Simulation summary

SnSi2Ge3 (Cmc21); PET-OMat-S (machine-learned potential); heat of formation: 0.04 eV per atom
monoclinic ZrTa₅C₆ (C2/m); PBE; heat of formation: -0.71 eV per atom
orthorhombic FeNiB₂ (Pmn2₁); SevenNet-l3i5 (machine-learned potential) (remark: doubtful: it relaxed to a cell whose proportions differ from the given one's by over 8%); heat of formation: -0.32 eV per atom
monoclinic Mg₅ZnGaAl₃O₁₂ (Cm); r2SCAN+D3(BJ)-ATM (remark: doubtful: it includes the strain energy of another functional's geometry); heat of formation: -2.76 eV per atom